r2SCAN+rVV10 run on CrSn2O4(PO4)2 (space group P2_1/c, no. 14) finished: rigidity modulus = 44 GPa, elastic modulus = 104 GPa
GGA-PBEsol run on IrPd3Al2Bi (space group P4/nmm, no. 129) finished: rigidity modulus = 35 GPa, elastic modulus = 97 GPa
r²SCAN run on Ti4TaC3N2 (space group I4/mmm) finished: rigidity modulus = 216 GPa, elastic modulus = 520 GPa
r²SCAN run on Tl4Ru6O19 (space group R3, no. 146) finished: rigidity modulus = 31 GPa, elastic modulus = 80 GPa